gaseous MgEtCl⁻, doublet, anion of: chloro(ethyl)magnesium by ωB97X-D3(BJ) → net atomic charge of magnesium in the Hirshfeld scheme 0.00 e, charge on the ethyl moiety from Hirshfeld population analysis -0.49 e, net atomic charge of chlorine in the Hirshfeld scheme -0.51 e, Hirshfeld N_α − N_β for the Mg atom 0.83, spin population (Hirshfeld) of the ethyl fragment 0.13, Hirshfeld N_α − N_β for the Cl atom 0.04
gaseous MgHEt⁺, doublet, cation of: ethylhydridomagnesium by ωB97X-D3(BJ) → net atomic charge of magnesium in the Hirshfeld scheme 0.80 e, Hirshfeld charge on the terminal H atom bonded to the central Mg -0.15 e, charge on the ethyl moiety from Hirshfeld population analysis 0.35 e, Hirshfeld N_α − N_β for the Mg atom 0.11, Hirshfeld spin on the terminal H bound directly to the central Mg 0.06, spin population (Hirshfeld) of the ethyl fragment 0.83
gaseous MgF(NH2), name: amidofluoromagnesium by ωB97X-D3(BJ) → net atomic charge of magnesium in the Hirshfeld scheme 0.79 e, net atomic charge of fluorine in the Hirshfeld scheme -0.45 e, Hirshfeld group charge q(NH2) of the amido ligand -0.34 e
gaseous Mg(NH2)(NEtMe)⁻, doublet, anion of: amido(ethylmethylamido)magnesium by ωB97X-D3(BJ) → net atomic charge of magnesium in the Hirshfeld scheme 0.04 e, Hirshfeld group charge q(NH2) of the amido ligand -0.47 e, Hirshfeld charge on the NEtMe ligand -0.58 e, Hirshfeld N_α − N_β for the Mg atom 0.83, Hirshfeld ρ_spin(NH2) 0.06, Hirshfeld spin population of the ethylmethylamido group 0.11